DFT results

crystal  symmetry  system  theory  work function Φ [eV]
hexagonal Zn$_{6}$Au$_{4}$Ac  P-6m2  (11-22) face  DFT (r2SCAN)  3.70